Calculated properties

Within r2SCAN meta-GGA, a nickel substitutional on iron (NiFe) in orthorhombic FeRbS$_2$ (Immm, no. 71) (substitution level 1/8) is found to have a total magnetization of the cell of 2 μB and a maximum local spin moment of 3.320 μB.
Within GAM, a ruthenium substitutional on tantalum (RuTa) in M'-yttrium tantalate (P2/c, no. 13) (substitution level 1/4) is found to have a total magnetization of the cell of 3 μB and a maximum local spin moment of 1.987 μB.
Within r2SCAN+rVV10, a silver substitutional on magnesium (AgMg) (site 1 of 2) in rhombohedral WCoMg$_2$O$_6$ (R3, no. 146) (substitution level 1/8) is found to have a total magnetization of the cell of 13 μB.
Within HSE06 hybrid DFT, a mercury substitutional on thallium (HgTl) in rhombohedral SnTlBr$_3$ (R3c, no. 161) (substitution level 1/6) (remark: doubtful) is found to have a total magnetization of the cell of 0.500 μB and a maximum local spin moment of 0.058 μB.
Within mBEEF, a palladium substitutional on zinc (PdZn) in ilmenite-type zinc metatitanate (substitution level 1/8) is found to have a total magnetization of the cell of 2 μB and a maximum local spin moment of 1.335 μB.
Within DFT (PBEsol), a rhodium substitutional on copper (RhCu) in β-CuCNS (P6$_3$mc, no. 186) (dopant: Rh, 5.56%) (remark: doubtful: the moment doesn't fit the electron count, so bands are partly filled on this k-mesh) is found to have a total magnetization of the cell of 1.25 μB and a maximum local spin moment of 0.524 μB.
Li3Ta3O8N (P1) (far pair) was studied in MVS, where its total magnetization of the cell equals 2 μB and its maximum local spin moment equals 1.142 μB.
A potassium substitutional on vanadium (K$_{V}$) (9-fold site) in beta-vanadium pentoxide (P2$_1$/m, no. 11) (substitution level 1/8) was studied in BEEF-vdW, where its total magnetization of the cell equals 2 μB and its maximum local spin moment equals 0.776 μB.
Within r2SCAN meta-GGA, an antimony substitutional on tellurium (SbTe) in orthorhombic Y$_2$Se$_2$Te (Immm, no. 71) (substitution level 1/7) is found to have a total magnetization of the cell of 1 μB and a maximum local spin moment of 0.502 μB.
Within r2SCAN meta-GGA, In substituting for Zn in Ca3ZnMnO6 (R-3c) (1 in 4) (remark: not the ground state; doubtful: the run may have ended in a false, metastable or unconverged electronic or spin state) is found to have a total magnetization of the cell of 11 μB and a maximum local spin moment of 2.478 μB.
Ni substituting for Ge in orthorhombic MgGeN2 (Pna21) (1 in 8) was studied in r2SCAN meta-GGA, where its total magnetization of the cell equals 4 μB and its maximum local spin moment equals 1.868 μB.
A vanadium substitutional on titanium in rhombohedral calcium hexafluorotitanate (R$\bar{3}$, no. 148) (substitution level 1/4) was studied in DFT (PBEsol) (remark: doubtful), where its total magnetization of the cell equals 1 μB.
Within MS1, a vanadium substitutional on germanium in thortveitite-type scandium pyrogermanate (C2/m, no. 12) (dopant: V, 25%) is found to have a total magnetization of the cell of 1 μB and a maximum local spin moment of 0.951 μB.
A neutral missing barium atom (VBa) in rhombohedral NbTlBa$_2$O$_6$ (R$\bar{3}$, no. 148) (calculated in a cell of 40 atoms) was studied in r2SCAN+rVV10, where its total magnetization of the cell equals 2 μB and its maximum local spin moment equals 0.123 μB.
A selenium substitutional on iodine (SeI) (site 1 of 2) in triclinic S$_4$O$_{15}$I$_2$ (P1, no. 1) (dopant: Se, 16.7%) was studied in r2SCAN+D3(BJ), where its total magnetization of the cell equals 1 μB.
Within mBJ, a platinum substitutional on silver (PtAg) in tetragonal silver gallium sulfide (dopant: Pt, 25%) is found to have a total magnetization of the cell of 1 μB and a maximum local spin moment of 0.582 μB.
A phosphorus substitutional on tellurium (PTe) (site 2 of 5) in trigonal Pt$_4$TiSe$_5$Te$_5$ (P3m1, no. 156) (dopant: P, 20%) was studied in HSE06+D3(BJ) (remark: doubtful: the k-mesh, or the interpolation on it, may be too coarse), where its total magnetization of the cell equals 0.205 μB and its maximum local spin moment equals 0.070 μB.
A silicon substitutional on arsenic (SiAs) in trigonal Al$_3$P$_2$As (P3m1, no. 156) (substitution level 1/4) was studied in DFT (PBEsol) (remark: doubtful: the moment doesn't fit the electron count, so bands are partly filled on this k-mesh), where its total magnetization of the cell equals 0.554 μB and its maximum local spin moment equals 0.087 μB.
A neutral missing magnesium atom (VMg) (site 2 of 2) in tetragonal Ga$_2$Mg$_3$Si$_3$N$_8$ (P$\bar{4}$, no. 81) (calculated in a cell of 32 atoms) was studied in optPBE-vdW, where its total magnetization of the cell equals 2 μB and its maximum local spin moment equals 0.318 μB.
Within DFT (PBEsol), a nickel substitutional on silicon (NiSi) (site 1 of 2) in orthorhombic B$_3$Si (Imma, no. 74) (substitution level 1/8) (remark: doubtful: the moment doesn't fit the electron count, so bands are partly filled on this k-mesh) is found to have a total magnetization of the cell of 1.563 μB and a maximum local spin moment of 0.557 μB.
Within r2SCAN meta-GGA, a phosphorus substitutional on sulfur (PS) (site 2 of 2) in a sheet of ordered InSe$_{0.75}$S$_{0.25}$ (substitution level 1/4) is found to have a total magnetization of the cell of 1 μB and a maximum local spin moment of 0.370 μB.
A neutral missing arsenic atom (VAs) in trigonal BeSrAsH (P3m1, no. 156) (calculated in a cell of 36 atoms) was studied in HSE06 hybrid DFT (remark: doubtful), where its total magnetization of the cell equals 0.500 μB and its maximum local spin moment equals 0.035 μB.
Within r2SCAN meta-GGA, Al substituting for Ge in InGeO3 (P-31m) (1 in 6) is found to have a total magnetization of the cell of 1 μB and a maximum local spin moment of 0.215 μB.
Within PBEsol+U, a zirconium substitutional on strontium (ZrSr) in cubic strontium titanate (substitution level 1/8) (remark: doubtful: the moment doesn't fit the electron count, so bands are partly filled on this k-mesh) is found to have a total magnetization of the cell of 0.919 μB and a maximum local spin moment of 0.467 μB.